First-principles data

amorphous InZnO_x (In/Zn = 1/3), Zn atom (bonded to 4 O; 2.66 Å from the defect) at interstitial H (charge -1; as H on metal; nearest metals Zn at 1.7 Å, Zn at 1.7 Å, Zn at 2.6 Å, Zn at 2.6 Å and Zn at 2.7 Å)
functional: r2SCAN
remark: not checked against measurements; a learned potential made the glass; usually not the lowest form at this charge; without the cell's charged background, about 0.2 eV higher per unit of positive charge; with the core hole its sign may differ
ΔEB(Zn 1s, initial state) with respect to the pristine-film Zn average: 0.06 eV
initial-state ΔBE(Zn 1s) vs. the same atom without the defect: -0.23 eV

α-cristobalite SiO2(101) slab terminated by 2.4 Me3SiO and 2.4 OH groups per nm² of surface, C atom (in C5H8O2; bonded to H and 2 C) of reacted acetylacetone (enol) (turned into C6H11O2 (with CH3 from the slab, on Si)), coverage 0.61 × 10¹⁴ cm⁻²
functional: r2SCAN ΔSCF on r2SCAN+rVV10 geometries
remark: its lab check passed, but had no case like this; one of several forms of this termination; other products may be lower
C 1s BE (vs. E_vac of the adsorbate-free surface, one-point calibration to experiment): 288.39 eV

the reaction Ru(C6H6)(chd)* → Ru(cyclo[CH2CHCHCHCHCH])(C6H6)* + H* on Ru(0001) precovered with 1.3 chd per nm², 1.59 nm² cell, chd: 1,3-cyclohexadiene
functional: harmonic transition-state theory on rev-vdW-DF2
remark: this method missed its lab check on clean surfaces' barriers; the search may have missed a lower arrangement of the layer; any barrier to entering the layer is left out; may be too fast, as any rise to the separated fragments isn't counted
log10 of the unblocked reaction probability per gas-surface encounter at 300 °C (no blocking by the layer): -1.5

amorphous InGaZnO_x (In/Ga/Zn molar ratio 2/1/3), Ga atom (bonded to 5 O; to 4 O without the defect; 2.77 Å from the defect) at interstitial H (charge +1; as a hydroxyl; nearest metals Zn at 2.3 Å, Zn at 2.3 Å, Zn at 2.7 Å, Zn at 2.7 Å and Ga at 2.8 Å)
functional: r2SCAN
remark: not checked against measurements; a learned potential made the glass; without the cell's charged background, about 0.2 eV higher per unit of positive charge; with the core hole its sign may differ
ΔEB(Ga 1s, initial state) with respect to the pristine-film Ga average: -0.43 eV
initial-state ΔBE(Ga 1s) vs. the same atom without the defect: -0.25 eV

unimolecular decomposition of SnFI3(g) to SnI3(g) and F(g)
functional: r2SCAN-D4//ωB97X-D3(BJ)
remark: not checked against measurements
ΔE_diss(0 K): 4.39 eV

S at the coincidence interface of Rh(111) with Al-terminated α-Al2O3(0001), one solute atom per 0.75 nm², matched at 3:1 surface cells, rotated by 30°, Al2O3 strained by -2.2% and -2.2%
functional: RPBE
remark: not checked against measurements; an idealized interface, with no sites tried inside the Al2O3; the cell's two interfaces act on each other across the thin layer
segregation energy at the most stable site, relative to a substitutional site in bulk Rh (negative = favorable segregation): -1.13 eV

a Si dangling bond (backed by two O and one Ge) near the interface of SiO2 on Ge(001), 1.1 Å into the amorphous SiO2 from interface 2, total charge 0, reaction: Si-H → bare Si + H in a nearby bond
functional: HSE06
remark: one path at one site in one model; a route with other bond changes is lower; this method missed its lab check
forward energy barrier: 3.47 eV
reverse activation energy: 0.96 eV

aqueous half-reaction [CoF3(H2O)3] + e⁻ ⇌ [CoF3(H2O)3]⁻
functional: ωB97M-V/SMD//B3LYP-D4 with 12 explicit outer waters
remark: the method's mean absolute error on like measurements is 0.19 V
standard electrode potential relative to the standard hydrogen electrode (SHE): 1.69 V

wurtzite AlN in P63mc, As on N's site, in its lowest form at each charge
functional: r2SCAN
remark: not checked against measurements
(0/+) charge transition level above the VBM: 0.78 eV
pressure derivative of the (+1/0) level position above the valence-band maximum: 7 meV/GPa
pressure coefficient of the depth of the (+1/0) charge transition level below the conduction band edge: 35 meV/GPa

amorphous InGaZnO_x (In/Ga/Zn molar ratio 2/1/1), O atom (bonded to 2 In, 1 Ga and 1 Zn at 1.90 to 2.29 Å), quenched sample no. 3, free of defects
functional: HSE06 on r2SCAN geometries
remark: such values missed their lab check; a learned potential made the glass
¹⁷O quadrupolar coupling constant C_Q: -3.18 MHz

amorphous InGaZnO_x (In/Ga/Zn molar ratio 1/4/1), In atom (neighbours O at 2.10, 2.13, 2.13, 2.16 and 2.27 Å; nearest metal Ga at 3.26 Å; 5.17 Å from the defect) at an O vacancy (charge +1; the missing O was bonded to 1 Ga and 2 Zn; nearest metals Zn at 1.6 Å, Ga at 2.0 Å, Zn at 2.2 Å, Ga at 3.2 Å and In at 3.6 Å)
functional: LAK on r2SCAN geometries
remark: a learned potential made the glass; this form is never the stable one in HSE06
integrated s spin density within the atom's PAW sphere: 0.003 electrons
atomic p spin population (PAW sphere): 0.002 electrons
net spin of d character in the atom's projector augmented-wave sphere: 0.001 electrons

4H-SiC/SiO2 heterostructure formed on the polar faces, Si atom (bonded to 4 C at 1.70 to 1.90 Å; bonded to the added C; 4.0 Å into the 4H-SiC from the interface at the C face (000-1) of 4H-SiC) at interstitial C (charge -2; 5.9 Å into the 4H-SiC from the interface at the C face (000-1) of 4H-SiC) in a stack
functional: HSE06 ΔSCF
remark: atoms' shifts narrowly missed their lab check; one small model of the interface; includes a wider rearrangement of the stack; atoms move off their sites; the frozen core made Si's shifts 12% too large in test molecules
Si 2p binding energy shift with respect to the average in the interior of defect-free 4H-SiC: -1.90 eV

monoclinic zirconium dioxide, Ni interstitial
functional: r2SCAN
remark: a lower state may be missing
unpaired-spin count for q = +3: 1
unpaired-spin count for q = +2: 0.0
unpaired-spin count for q = +1: 1
unpaired-spin count for q = 0: 0.0
Ni local moment for q = +3 (PAW sphere): 0.71 Bohr magnetons
Ni local moment for q = +1 (PAW sphere): 0.87 Bohr magnetons

alpha-silicon nitride in P31c, #159, Br dopant on a N site, Wyckoff position 6c, 3-fold coordinated by Si, mean distance 1.73 Å, elemental reservoirs
functional: r2SCAN with HSE06 band edges
remark: not converged with the cell's size; not checked against measurements
formation energy with the Fermi level at midgap: 7.88 eV
favored charge state for the Fermi level at the gap center: 0.00 e

the aqueous cleavage of the Si-N bond of Si(NH2)(OH)2-NHSiH3 (a cluster model of silicon nitride) by HF, 3 further explicit waters, etchant at 1 mol/L, associative path
functional: ωB97M-V/SMD//B3LYP-D4
remark: this method missed its lab check
ΔG of the product complex vs. separated reactants (25 °C): -76.7 kJ mol⁻¹

wurtzite-type Al0.67Sc0.33N doped with hafnium on 2.08% of the cation sites and carbon on 2.08% of the anion sites, fully relaxed, single Al31Sc16HfCN47 SQS
functional: HSE06
remark: not checked against measurements
lattice parameter a: 3.285 angstrom
unit-cell parameter c: 4.969 angstrom